Simulation summary

| Compound | Case | Theory | Remark | net spin polarization N↑ − N↓ in charge state +1 [μ_B] | Length of the shortest bond formed by the O atom, with Ga, charge state +1 [angstrom] | IAO partial charge on O (charge state +1) [e] |
|---|---|---|---|---|---|---|
| O_As defect near the interface between Al2O3 and As-terminated In0.5Ga0.5As(001) | at 4.4 Å into In0.5Ga0.5As off interface 1, the As-terminated In0.5Ga0.5As (001) upper face bordering Al2O3, with bonds to 2 Ga and 2 In | HSE06 | one site in one model | 0.00 | 1.900 | -0.75 |